formula, space group, theory, result
AuCa₆Zn₅, Cmmm, DFT (r2SCAN), resistivity times mean free path along worst axis 14.8 ×10⁻¹⁶ Ω m²
AgIn₂La₈, Immm, DFT (r2SCAN), resistivity times mean free path along worst axis 25.6 ×10⁻¹⁶ Ω m²
FeNi₂Rh₉, P4/mmm, DFT (r2SCAN), resistivity times mean free path along worst axis 8.08 ×10⁻¹⁶ Ω m²; spin polarisation of current 19 %
CuGa₂Mg₃Rh₃, P6̄2m, DFT (r2SCAN), resistivity times mean free path along worst axis 15.7 ×10⁻¹⁶ Ω m²
InZn₂Zr₃, P4/mmm, DFT (r2SCAN), resistivity times mean free path along worst axis 29.8 ×10⁻¹⁶ Ω m²
Y2CrNiSi2C, Cm, DFT (r2SCAN), resistivity times mean free path along worst axis 35.8 ×10⁻¹⁶ Ω m²; spin polarisation of current 12 %
Au₅GeMg, P4/mmm, DFT (r2SCAN), resistivity times mean free path along worst axis 11.6 ×10⁻¹⁶ Ω m²
Pd₁₂Sc₃Sn, P4/mmm, DFT (r2SCAN), resistivity times mean free path along worst axis 20.0 ×10⁻¹⁶ Ω m²
Ga₄Sc₂Sr, Immm, DFT (r2SCAN), resistivity times mean free path along worst axis 49.0 ×10⁻¹⁶ Ω m²
CrZn₁₆Zr₂, R3m, DFT (r2SCAN), resistivity times mean free path along worst axis 24.6 ×10⁻¹⁶ Ω m²; spin polarisation of current -4 %
ScPd8Sb2, Immm, DFT (r2SCAN), resistivity times mean free path along worst axis 32.6 ×10⁻¹⁶ Ω m²
Al₃La₅Pt₂, Cmcm, DFT (r2SCAN), resistivity times mean free path along worst axis 34.2 ×10⁻¹⁶ Ω m²